{"formula": "RbCsSbF₅", "sg": "#38", "xc": "HSE", "calculated band gap [eV]": 6.11}
{"formula": "VZr₂Si₂Ge", "sg": "#65", "xc": "N12", "density of states N(E) averaged over approximately E_F ± 0.2 eV [states/eV per atom]": 0.802, "near-E_F spin polarization [%]": 13.95, "largest single-site spin moment (m_max) [μB]": 0.445}
{"formula": "MgZnInSn intermetallic", "sg": "#156", "xc": "PET-MAD-S 1.6 (machine-learned potential)", "softest optical mode frequency at q = 0 (negative if unstable) [1/cm]": 69.37}
{"formula": "BaAu₂PbTe₄ (barium gold lead telluride)", "sg": "#23", "case": "at the lattice parameters of BaAu₂GeTe₄", "xc": "r2SCAN+SOC", "density of states N(E) averaged over approximately E_F ± 0.2 eV [states/eV per atom]": 0.131}